DFT results

Ru(Me-amd)2(CO)2 adsorbed on Ru(0001) precovered with 23.9 B per nm², 1.59 nm² cell, Me-amd: N,N'-dimethylacetamidinate / rev-vdW-DF2 (remark: the surface itself rearranges; the search may have missed a lower arrangement of the layer) / net charge of the adsorbed species by Bader analysis: -1.35 e / Δφ on adsorption: -1.19 eV / highest harmonic vibrational frequency of the adsorbate: 3050 cm⁻¹